{"formula": "HoAu2 intermetallic", "sg": "I4/mmm", "xc": "HISS", "remark": "doubtful", "density of states within about 0.2 eV of the Fermi level [states/eV per atom]": 0.276, "spin polarisation near the Fermi level [%]": 0.70}
{"formula": "V3Cu2 intermetallic", "sg": "I4/mmm", "case": "(001) facet, 20.6 Å film", "xc": "GAM", "density of states within about 0.2 eV of the Fermi level [states/eV per atom]": 0.908}
{"formula": "TaRh2 intermetallic", "sg": "C2/m", "xc": "HSE06", "density of states within about 0.4 eV of the Fermi level [states/eV per atom]": 0.644}
{"formula": "scheelite-type O4VY", "case": "La substituting for vanadium, 1 in 4", "xc": "HSE06", "computed gap between filled and empty levels [eV]": 2.409, "net spin moment of the cell [μB]": 2, "largest spin moment on one atom [μB]": 0.727}
{"formula": "Y2PtSi (yttrium platinum silicide)", "sg": "Amm2", "case": "(010) facet, 9.9 Å film", "xc": "r²SCAN", "surface energy [J/m²]": 1.47}
{"formula": "Ge2HfO8Ti", "sg": "Cm", "case": "F substituting for O (site 4 of 8), 1 in 24", "xc": "r2SCAN+rVV10", "net spin moment of the cell [μB]": 1, "largest spin moment on one atom [μB]": 0.545}
{"formula": "ZrTaSe4 (zirconium tantalum selenide)", "sg": "P-3m1", "xc": "optB88-vdW", "density of states within about 0.4 eV of the Fermi level [states/eV per atom]": 0.387}
{"formula": "B3NdO6 (100)", "sg": "C2/c", "case": "7.9 Å film", "xc": "BEEF-vdW", "magnetic moment [μB per atom]": 0.30}
{"formula": "PuTe2 (plutonium telluride)", "sg": "P4/nmm", "case": "(001) facet, 8.7 Å film", "xc": "HSE06", "remark": "doubtful: it includes the strain energy of another functional's geometry", "surface energy [J/m²]": 0.28}
{"formula": "K2LiRhH6 (potassium lithium rhodium hydride)", "sg": "Fm-3m", "xc": "HSE06", "volume [Å³ per atom]": 12.0}
{"formula": "Ag2AsSe4Sn", "sg": "P1", "case": "neutral missing Se atom (next to 3 Ag, 2 As and 1 Sn), 32-atom cell", "xc": "OFR2", "density of states within about 0.4 eV of the Fermi level [states/eV per atom]": 0.284}
{"formula": "Li2PbGeCl6", "sg": "R3", "xc": "BEEF-vdW", "computed widest gap near the Fermi level [eV]": 3.942, "computed gap between filled and empty levels [eV]": 3.942}
{"formula": "WMo2Se6 (tungsten molybdenum selenide)", "case": "atomically thin sheet", "xc": "LAK", "electron affinity [eV]": 3.63}
{"formula": "TiVInC (titanium vanadium indium carbide)", "sg": "P63mc", "xc": "MACE-MPA-0 (machine-learned potential)", "shear modulus (Hill average) [GPa]": 75.76, "Young's modulus (Hill average) [GPa]": 195.4, "elastic constant C11 [GPa]": 243.8, "elastic constant C12 [GPa]": 97.94, "elastic constant C13 [GPa]": 98.14, "elastic constant C33 [GPa]": 326.2}
{"formula": "SrZnO2", "sg": "R-3m", "case": "(11-20) surface, 7.6 Å film", "xc": "HSE06", "mean distance to the nearest neighbour [Å]": 1.918, "distance between the film's outermost nuclei [Å]": 5.706, "shortest distance between two atoms [Å]": 1.744}
{"formula": "Ag2I4Te", "sg": "I4/m", "xc": "PET-MAD-S 1.6 (machine-learned potential)", "formation energy [eV per atom]": -0.35}
{"formula": "PtAuCuIn intermetallic", "sg": "I-4m2", "case": "Mn substituting for Pt, 1 in 8", "xc": "HSE06", "substitution energy [eV]": 0.96}
{"formula": "L12 Pt3Zr (111)", "case": "9.2 Å film", "xc": "GGA-PBEsol", "surface energy [J/m²]": 2.02}
{"formula": "HfZrCoAs (hafnium zirconium cobalt arsenide)", "case": "thin (100)-oriented layer, about 10 Å thick (on the ordered crystal's own axes), with Bi for the outermost As", "xc": "r²SCAN", "density of states within about 0.2 eV of the Fermi level [states/eV per atom]": 0.683}
{"formula": "Ga7P6As", "sg": "R3", "case": "N substituting for P (site 1 of 2), 1 in 12", "xc": "r2SCAN+rVV10", "computed widest gap near the Fermi level [eV]": 1.385, "computed gap between filled and empty levels [eV]": 1.385}
{"formula": "NbCo3 intermetallic", "sg": "Pmmn", "case": "(001) facet, 9.0 Å film", "xc": "r²SCAN", "remark": "doubtful", "work function [eV]": 4.09}
{"formula": "IrBi3O7 (iridium bismuth oxide)", "sg": "Cmcm", "case": "S substituting for O (site 2 of 4), 1 in 28", "xc": "LDA", "remark": "doubtful: it includes the strain energy of another functional's geometry", "substitution energy [eV]": 2.69}
{"formula": "Mg2LaPt2 intermetallic", "sg": "I4/mmm", "case": "(100) facet, 6.1 Å film", "xc": "r²SCAN", "mean distance to the nearest neighbour [Å]": 2.729, "distance between the film's outermost nuclei [Å]": 4.305, "shortest distance between two atoms [Å]": 2.603}
{"formula": "hexagonal Si2W", "sg": "P6222", "case": "Sc substituting for W, 1 in 9", "xc": "HSE06", "remark": "doubtful: it includes the strain energy of another functional's geometry", "substitution energy [eV]": -0.13}